hybrid DFT (HSE06) predicts that Zn3In2Se6 [R3, #146] has a calculated lowest direct bandgap of 1.87 eV, a calculated energy gap including spin-orbit interaction of 1.77 eV, a mass per unit volume of 5.21 g cm⁻³ and a formation energy with respect to competing phases of 17 meV/atom.
DFT (r2SCAN) gives the (10-12) surface of YAl2Si2 [P-3m1] a specific surface energy of 0.88 J/m^2.
HSE06 without dispersion (on r²SCAN+rVV10's structures) gives MnSb2Se4 [R-3m] (scheme: MBD-FI, parts: layers) a HSE06 exfoliation energy without dispersion correction of -1.0 meV/Å².
DFT (r2SCAN) predicts that a neutral V_N center in SrBe2N2 [I4/mcm, #140] (remark: unsure) has a vacancy-induced change in total magnetic moment of 0.00 Bohr magnetons.
r²SCANh predicts that LuBi15Zr8O40 [P1, #1] has a calculated electronic band gap of 3.13 eV.
DFT (r2SCAN) predicts that Ag2MgSiTe4 [I-4, #82] has a bulk modulus B of 43 GPa.
r²SCAN+rVV10 gives Cs2ZnSnTe4 [I-42m, #121] a mass per unit volume of 5.28 g cm⁻³, a formation energy with respect to competing phases of -5 meV/atom and a cohesive energy per atom of 2.87 eV/atom.
DFT (r2SCAN) predicts that Nb15MoB16(111) surface [Cmm2, #35] has a specific surface energy of 3.45 J/m^2.